Formula  Symmetry  System  experiment  Method  Result
Sc4Rh4Te3S  P-43m  -  -  PET-OMat-S (machine-learned potential)  Hill-averaged shear modulus GH 51.94 GPa; VRH Young's modulus 135.8 GPa; frequency of the highest optical mode at Γ in the computed cell 261.6 cm⁻¹; ScRhTe–ScRhS mixing energy (F-43m endmembers as reference) 28.80 meV per atom; VRH Poisson's ratio 0.307; aggregate compressional wave velocity VP 5.194 km/s
pyrochlore Sc2Si2O7  Fd-3m  -2% biaxial strain in the (111) plane  unstrained Sc2Si2O7 (C2/m): refractive index 1.803 (at 589 nm, greatest principal value)  DFT (PBEsol)  lowest ω_opt(Γ) (< 0 if imaginary) -44.53 cm⁻¹; direction-averaged optical dielectric constant 4.434; long-wavelength refractive index n∞ averaged over polarisation directions 2.106; refractive index difference ne − no 0.006
LiIn3As2Te2  P-4m2  -  -  DFT (r2SCAN)  cell volume per atom 30.7 Å3/atom
CaOsPtSi2  I-4m2  -  -  MACE-MPA-0 (machine-learned potential)  incompressibility 137 GPa